Task: estimate the r²SCAN result for orthorhombic LaScZn3 in Cmcm.
Answer: magnetic moment 0.1 μB per atom

Q: What does r2SCAN+rVV10 give for orthorhombic InAsS3 in Cmc21?
A: The quadrupole coupling size (As) is 58.8 MHz and the highest NQR line (As) is 30.0 MHz.